DFT results

orthorhombic LuPd2Ge [Pnma], r²SCAN geometry, cell setting with c < b < a; PBEsol + Boltzmann transport with a constant mean free path (remark: the same calculation in r2SCAN missed its lab check); ordinary low-field Hall coefficient RH for B ∥ a at 295 K (negative for electrons): -2.31 ×10⁻¹⁰ m³/C; low-field Hall coefficient R0 for H ∥ b at T = 295 K: -2.95 ×10⁻¹⁰ m³/C; ordinary Hall coefficient R0 in the low-field limit (T = 295 K, H ∥ c, negative for electrons): -10.4 ×10⁻¹⁰ m³/C; directionally averaged low-field Hall coefficient R0 at T = 295 K: -5.23 ×10⁻¹⁰ m³/C
P at the symmetric [1-100] tilt grain boundary with (11-24) boundary plane in hcp Ru, 0.65 nm² per solute atom; RPBE (remark: only its sign in r2SCAN was checked against measurements); Rice-Wang embrittlement energy per solute atom, signed negative for embrittlers and positive for cohesion enhancers, solute at its lowest-energy site on either fracture surface: -1.07 eV
non-crystalline silicon oxycarbide containing 9 atom % C but no H (simulation cell Si42C10O64), reaction Si-O + H2 → Si-H + H-O of one molecule with one Si-O bond, site selected as typical, Si–O distance 1.61 Å, first shell of 4 O for the attacked Si and 2 Si for the leaving O, Si–O–Si = 121°; r2SCAN+rVV10 (remark: the glass is a bond-switching model); ZPVE contribution to the reactant-complex energy (w.r.t. the infinitely separated molecule and glass): 0.03 eV
cubic W [Im-3m], diffusion of interstitial S, exposed to S2 at 1 bar, extrapolated from infinite dilution, ignoring compound formation; r2SCAN+rVV10 + harmonic transition-state theory on rescaled r2SCAN geometries and vibrations (remark: not checked against measurements; the barrier differs much at the rougher settings that chose the path); log₁₀ of the permeability Φ (atoms m⁻¹ s⁻¹) at 100 °C: -59.5; log₁₀ of the permeability Φ (atoms m⁻¹ s⁻¹) at 400 °C: -25.5; log₁₀ of the permeability Φ (atoms m⁻¹ s⁻¹) at 800 °C: -9.6
bare Co(0001), C atom (in C3H7ClSi; bonded to 3 H and C) of reacted Si(nPr)Cl3 (split into C3H7ClSi (on Co) and 2 × Cl (on Co)), coverage 1.19 per nm²; r2SCAN on r2SCAN+rVV10 geometries (remark: other products may be lower; the hole is probably overscreened in this small cell; a charge-transfer final state, so the main line may lie higher); Q_Bader of C (final state, incl. core-hole charge): -1.12 e; increase in the adsorbate's Bader electron population with the core hole (an overestimate of the charge transfer): 0.80
CH2CHC(C)O* → CHCHC(C)O* + H* on Mo(321); harmonic transition-state theory on rev-vdW-DF2 (remark: this method missed its lab check on barriers); log10(kf/s⁻¹) at 200 °C: 10.9; log10(kf/s⁻¹) at 300 °C: 11.3; log10(kf/s⁻¹) at 400 °C: 11.5; log10 of the reverse reaction rate per site in s⁻¹ at unit coverages and 300 °C: 4.9
4H-SiC [P63mc], Cu on Si's site, on the hexagonal site of Si, net spin 3 μB at charge 0 and 2 μB at charge -1; r²SCAN (remark: such barriers missed their lab check, and real ones can be far lower); Marcus barrier for electron capture in charge state 0: 1.97 eV; classical hole-capture energy barrier from the crossing of the configuration-coordinate curves, initial charge -1: 0.63 eV; Marcus-theory energy barrier to hole capture, initial charge -1: 0.53 eV
clean monoclinic ZrO2(-111), ordered monolayer of the thiol C12H10S (R-SH → RS* + H*, R = biphenyl-4-yl, H* on a surface anion), coverage 4.51 molecules nm⁻², 2 per surface cell; optB88-vdW on rev-vdW-DF2 geometries (remark: this kind of calculation missed its lab check; such changes were mostly too negative; protons moved, so the layer isn't quite the equation's product); work function shift ΔΦ on coating (vacuum-level step, excluding band bending): -1.02 eV